[HSE06] HgNaCsTe2 [No. 119], neutral vacancy on the mercury sublattice (V_Hg), simulation box of 45 atoms: calculated maximum gap around the Fermi energy = 1.129 eV
[LDA] Al3Ga3P4As2 [No. 8], neutral vacancy on the aluminum sublattice (V_Al) (next to 3 As and 1 P), simulation box of 36 atoms: calculated maximum gap around the Fermi energy = 0.983 eV, calculated energy gap between occupied and unoccupied states = 0.000 eV
[r²SCAN] AcNa2SbTe4 [No. 10], neutral tellurium self-interstitial (Te_i), simulation box of 32 atoms: calculated maximum gap around the Fermi energy = 0.753 eV, calculated energy gap between occupied and unoccupied states = 0.753 eV
[HSE06] AuAgBaS2 [No. 12], copper on the gold site (Cu_Au), on 1 of 6 sublattice sites: calculated maximum gap around the Fermi energy = 1.767 eV, calculated energy gap between occupied and unoccupied states = 1.767 eV
[WC] Ga3P2As [No. 9], neutral interstitial copper (Cu_i), simulation box of 36 atoms: calculated maximum gap around the Fermi energy = 0.902 eV, calculated energy gap between occupied and unoccupied states = 0.000 eV
[HISS] Al3Ga4As7 [No. 44], phosphorus on the arsenic site (P_As) (site 4 of 7), on 1 of 14 sublattice sites: calculated maximum gap around the Fermi energy = 2.266 eV, calculated energy gap between occupied and unoccupied states = 2.266 eV
[MS2] LiNaSiH6 [No. 149]: calculated maximum gap around the Fermi energy = 2.896 eV, calculated energy gap between occupied and unoccupied states = 2.896 eV
[HLE17] Mg4KSb3 [No. 123], silver on the magnesium site (Ag_Mg), on 1 of 16 sublattice sites: calculated maximum gap around the Fermi energy = 1.268 eV, calculated energy gap between occupied and unoccupied states = 0.000 eV